Simulation summary

TiN in Fm-3m, Mo migration by the vacancy mechanism, on Ti's site, paired with a vacancy of Ti by RPBE on r²SCAN geometries (remark: not checked against measurements) → solute–vacancy binding energy (positive = attractive) 0.13 eV
titanium carbide (TiC) in Fm$\bar{3}$m, W diffusion via vacancies, substituting for Ti, as a complex with a vacant Ti site by PBEsol on r²SCAN geometries (remark: not checked against measurements; a lower, disordered structure isn't counted) → solute–vacancy binding energy (positive = attractive) -0.16 eV
tungsten disilicide (WSi$_{2}$) in I4/mmm, Li diffusion via vacancies, substituting for Si, as a complex with a vacant Si site by RPBE on r²SCAN geometries (remark: not checked against measurements; may not be converged with the cell's size) → solute–vacancy binding energy (positive = attractive) -0.42 eV
RuAl in Pm-3m, Mg migration by the vacancy mechanism, on Al's site, paired with a vacancy of Al by PBEsol on r²SCAN geometries (remark: not checked against measurements; a structure wasn't relaxed in its final electronic state; the vacancy wasn't relaxed in its final electronic state) → solute–vacancy binding energy (positive = attractive) 0.26 eV
tantalum carbide (TaC) in Fm$\bar{3}$m, Si diffusion via vacancies, substituting for C, as a complex with a vacant C site by PBEsol on r²SCAN geometries (remark: not checked against measurements) → solute–vacancy binding energy (positive = attractive) 0.13 eV
tantalum disilicide (TaSi$_{2}$) in P6$_{2}$22, Ni diffusion via vacancies, substituting for Si, as a complex with a vacant Si site by RPBE on r²SCAN geometries (remark: not checked against measurements) → solute–vacancy binding energy (positive = attractive) -0.14 eV
molybdenum disilicide (MoSi$_{2}$) in I4/mmm, Ti diffusion via vacancies, substituting for Mo, as a complex with a vacant Mo site by DFT (r2SCAN) (remark: not checked against measurements; may not be converged with the cell's size; a structure wasn't relaxed in its final electronic state) → solute–vacancy binding energy (positive = attractive) 0.05 eV
zirconium diboride (ZrB$_{2}$) in P6/mmm, Co diffusion via vacancies, substituting for Zr, as a complex with a vacant Zr site by optB86b-vdW on r²SCAN geometries (remark: not checked against measurements; may not be converged with the cell's size) → solute–vacancy binding energy (positive = attractive) 0.08 eV
tantalum nitride (TaN) in P$\bar{6}$m2, Si diffusion via vacancies, substituting for N, as a complex with a vacant N site by PBEsol on r²SCAN geometries (remark: not checked against measurements; may not be converged with the cell's size) → solute–vacancy binding energy (positive = attractive) 0.49 eV
CuAl2 in I4/mcm, Mg migration by the vacancy mechanism, on Al's site, paired with a vacancy of Al by RPBE on r²SCAN geometries (remark: not checked against measurements) → solute–vacancy binding energy (positive = attractive) 0.54 eV
ditungsten carbide (W$_{2}$C) in P$\bar{3}$1m, Mo diffusion via vacancies, substituting for W, as a complex with a vacant W site by DFT (r2SCAN) (remark: not checked against measurements) → solute–vacancy binding energy (positive = attractive) 0.07 eV
CoSi2 in Fm-3m, Cu migration by the vacancy mechanism, on Co's site, paired with a vacancy of Co by PBEsol on r²SCAN geometries (remark: not checked against measurements) → solute–vacancy binding energy (positive = attractive) -0.02 eV
scandium trialuminide (Al$_{3}$Sc) in Pm$\bar{3}$m, Rh diffusion via vacancies, substituting for Al, as a complex with a vacant Al site by PBEsol on r²SCAN geometries (remark: not checked against measurements) → solute–vacancy binding energy (positive = attractive) -0.12 eV
Ti$_{2}$AlC in P6$_{3}$/mmc, Cu diffusion via vacancies, substituting for Al, as a complex with a vacant Al site by optB86b-vdW on r²SCAN geometries (remark: not checked against measurements) → solute–vacancy binding energy (positive = attractive) 0.11 eV
MoN in Pnma, Cu migration by the vacancy mechanism, on Mo's site, paired with a vacancy of Mo, axes b < c < a by PBEsol on r²SCAN geometries (remark: not checked against measurements; the perfect host can distort, which makes this less sure; a structure wasn't relaxed in its final electronic state) → solute–vacancy binding energy (positive = attractive) 0.20 eV
TiAlN$_{2}$ in I4$_{1}$/amd, Sn diffusion via vacancies, ordered-alloy cell, substitutional defect at N as a complex with a N monovacancy by RPBE on r²SCAN geometries (remark: not checked against measurements) → solute–vacancy binding energy (positive = attractive) 1.46 eV